Calculated properties

crystal; space group; system; method; result
CoNbSe2; No. 115; +1.2% (001) biaxial strain; rVV10+SOC; net magnetic moment μ 0.1 Bohr magnetons per atom
Cs2I6LiY; No. 225; ε_[110] = -1%, uniaxial; B1WC; "computed minimum direct band gap 3.963 eV; E_strain 0.351 meV/atom; σ_uniaxial (tensile > 0) -0.230 GPa"
Sr4Ca2SnGeS8; C2/m; -; DFT-r2SCAN; V/N 25 Å^3/atom
F6KU; No. 148; -; DFT-PBEsol; "length of lattice vector a 7.652 Å; cell length c 7.963 Å; ρ 4.826 g cm⁻³; average nearest-neighbour interatomic distance 2.172 Å"
CuNiTiW; No. 6; -; DFT-PBEsol; V/N 13 Å^3/atom
MoS2SnTe2; No. 187; -; BEEF-vdW; E_f -0.2 eV atom⁻¹
ordered Hf0.5Ti0.5GeO4; No. 44; +1.5% (001) biaxial strain; PET-OMat-S (machine-learned potential); V/N 11 Å^3/atom
RuPt6Ag3; P3m1; -; MACE-MPA-0 (machine-learned potential); V/N 16 Å^3/atom